{"formula": "Ag23As7BInS32", "sg": "P1", "xc": "r2SCANh", "energy above competing phases [meV/atom]": 21}
{"formula": "MgNiIrIn", "sg": "F-43m", "case": "(221) surface, no spin", "xc": "PBEsol", "surface energy [J/m²]": 1.57}
{"formula": "CdPt3(211) surface", "sg": "Pm-3m", "xc": "r²SCAN", "surface energy [J/m²]": 1.59}
{"formula": "N3OZr3", "sg": "I-43m", "xc": "r²SCAN", "formation energy [eV per atom]": -2.17}
{"formula": "Ge3N4", "sg": "P-6", "xc": "r²SCAN", "density [g/cm³]": 4.94, "energy above competing phases [meV/atom]": 126, "cohesive energy [eV/atom]": 4.44, "experimental value": "Ge3N4 (phase not stated): density 5.24 g/cm³ (298 K)"}
{"formula": "HfN", "sg": "P63/mmc", "xc": "r²SCAN", "formation energy [eV per atom]": -1.89, "experimental value": "HfN (Fm-3m): formation enthalpy -368.84 kJ/mol (298 K)"}
{"formula": "CsMoO7Re", "sg": "Cc", "xc": "r2SCAN+U+rVV10", "calculated least direct gap [eV]": 2.64}
{"formula": "Al2O6W(10-11) surface", "sg": "P-31m", "xc": "r²SCAN", "surface energy [J/m²]": 1.55}
{"formula": "As4BGa3(102) surface", "sg": "I-42m", "xc": "r²SCAN", "surface energy [J/m²]": 0.76}
{"formula": "O4S2Zr3(001) surface", "sg": "I4/mmm", "xc": "r²SCAN", "ionization potential [eV]": 7.03}
{"formula": "GeNi4O6", "sg": "Pmma", "xc": "HSE06", "calculated least direct gap [eV]": 2.89, "density [g/cm³]": 6.18, "energy above competing phases [meV/atom]": 48}
{"formula": "Ca3Mn8NaO16", "sg": "Pm", "xc": "r2SCAN+U", "formation energy [eV per atom]": -2.31}
{"formula": "KIr(SO4)2", "sg": "C2/m", "xc": "HSE06", "formation energy [eV per atom]": -1.38}
{"formula": "Au2BaSe4Sn", "sg": "P422", "xc": "r²SCAN", "calculated band gap [eV]": 0.87}
{"formula": "Li2O6RbSc3", "sg": "R3m", "xc": "HSE06", "calculated band gap [eV]": 5.24}
{"formula": "Ba2LiMg4O24P4TlW2(100) surface", "sg": "C2/m", "xc": "band alignment in G0W0 (on r2SCAN's bands)", "ionisation energy by G0W0 [eV]": 8.20, "electron affinity by G0W0 at the most stable face [eV]": 2.89}
{"formula": "GdNi3", "sg": "R-3m", "xc": "r²SCAN", "net magnetic moment [μB per atom]": 1.64, "experimental value": "saturation moment per atom 1.64 μB"}
{"formula": "Al7GaLu4O24Sc4(110) surface", "sg": "P-1", "xc": "r²SCAN", "semilocal electron affinity [eV]": 1.99, "semilocal ionisation energy [eV]": 7.40}
{"formula": "AlNbN2", "sg": "P63/mmc", "case": "(20-21) surface", "xc": "r²SCAN", "remark": "may be polar", "surface energy [J/m²]": 2.62}
{"formula": "CuKTe2Zn(102) surface", "sg": "I-4m2", "xc": "r²SCAN", "surface energy [J/m²]": 0.23}
{"formula": "LaP(11-23) surface", "sg": "P63/mmc", "xc": "r²SCAN", "remark": "may be polar", "surface energy [J/m²]": 0.97}
{"formula": "Bi2OSe2", "sg": "P4/nmm", "xc": "HSE06+D3", "formation energy [eV per atom]": -0.68}
{"formula": "AlAu2GaO4(10-10) surface", "sg": "P-3m1", "xc": "r²SCAN", "surface energy [J/m²]": 0.94}
{"formula": "O4SiSr2", "sg": "Pnma", "xc": "r²SCAN", "density [g/cm³]": 3.96, "energy above competing phases [meV/atom]": 52, "cohesive energy [eV/atom]": 6.03, "experimental value": "density 4.506 g/cm³ (orthorhombic)"}
{"formula": "AcAs2Li3", "sg": "P-3m1", "xc": "HSE06", "calculated band gap [eV]": 1.12}
{"formula": "Cr2O6Pd", "sg": "Cmmm", "xc": "r2SCAN+U", "remark": "the magnetic order is undecided", "net magnetic moment [μB per atom]": 0.44}
{"formula": "Zn16Sn8Si8BiP31", "sg": "P1", "xc": "r²SCAN", "net magnetic moment [μB per atom]": 0.00}
{"formula": "Al2O4Zn", "sg": "R3m", "xc": "HSE06", "calculated band gap [eV]": 5.41}
{"formula": "AlTe", "sg": "P-6m2", "xc": "HSE06+D3", "net magnetic moment [μB per atom]": 0.00}
{"formula": "IrMgOsV", "sg": "P4mm", "xc": "r²SCAN", "bulk modulus [GPa]": 204}
{"formula": "FGa2ILa5Ni3Si3", "sg": "R3m", "xc": "r2SCAN+rVV10", "volume [Å³ per atom]": 22.5}
{"formula": "Ga6SeTe5", "sg": "Cmc21", "xc": "r2SCAN+rVV10", "net magnetic moment [μB per atom]": 0.00}